Calculated properties

[DFT-r2SCAN] C6N16 in No. 176, (0001) surface: surface energy per unit area = 0.1 J/m²
[DFT-r2SCAN] TaVNi in No. 38, (011) surface, without spin polarization: surface energy per unit area = 2.9 J/m²
[DFT-r2SCAN] Pd5Se in C2/m, (111) surface: surface energy per unit area = 1.0 J/m²
[DFT-r2SCAN] alpha-Ga, (001) surface: surface energy per unit area = 0.8 J/m² [measured: Ga (Cmce): mean surface energy = 0.77 J/m² (293 K)]
[DFT-r2SCAN] ErPd2Ge in No. 62, (111) surface: surface energy per unit area = 1.4 J/m²
[DFT-r2SCAN] Co14Pd in No. 136, (001) surface: surface energy per unit area = 2.1 J/m²
[DFT-r2SCAN] AuP in No. 74, (101) surface: surface energy per unit area = 0.8 J/m²
[DFT-r2SCAN] Cu7AuIn8Te16 in No. 82, (114) surface: surface energy per unit area = 0.4 J/m²